Calculated properties

| crystal | symmetry | system | method | result | lab value |
|---|---|---|---|---|---|
| Mg<sub>2</sub>CrO<sub>4</sub> | Fd-3m, No. 227 | (100) facet | DFT-r2SCAN | γ<sub>surf</sub> 1.4 J/m2 | - |
| La<sub>2</sub>Fe<sub>4</sub>Ge<sub>3</sub>Si | Amm2, No. 38 | - | DFT-r2SCAN | max. atomic moment 2.81 Bohr magnetons; volume magnetization μ<sub>0M</sub> 0.70 T; absolute spin polarisation at the Fermi level 40 %; magnetic energy difference ΔE = E<sub>other</sub> − E<sub>FM</sub> (lowest-energy other order) 7 meV per magnetic atom | - |
| Zr6Si | I4/mcm | - | DFT-r2SCAN | theoretical VBM–CBM gap 0.0 eV | - |
| L12 MnNi<sub>3</sub> | Pm-3m, No. 221 | - | DFT-r2SCAN | max. atomic moment 3.54 Bohr magnetons; volume magnetization μ<sub>0M</sub> 1.45 T; absolute spin polarisation at the Fermi level 30 % | ordered moment 3.2 μB (for Mn, ordered alloy), saturation magnetisation 1.11 T (Cu3Au type, ordered, annealed near 400 C, low temperature, approximate) |
| Zn<sub>9</sub>Be<sub>2</sub>Mn<sub>2</sub>As<sub>2</sub>Te<sub>10</sub> | P3m1, No. 156 | (10-10) facet | r2SCAN+rVV10 | γ<sub>surf</sub> 0.7 J/m2 | - |
| As2Te3 | Ia-3 | - | r2SCAN+D4 | shear modulus μ 15 GPa; Young modulus 36 GPa | - |
| Cu<sub>2</sub>CdO<sub>4</sub> | Fd-3m, No. 227 | - | DFT-HSE06 | theoretical E<sub>g</sub> (direct) 1.83 eV | - |
| V<sub>5</sub>FeNi<sub>2</sub> | P-4m2, No. 115 | - | DFT-r2SCAN | D<sub>calc</sub> 7.24 g/cc; formation energy ΔE<sub>cp</sub> relative to the most competing phases 42 meV/atom; energy of cohesion 4.79 eV per atom; DOS at the Fermi level 1.11 per eV per atom | - |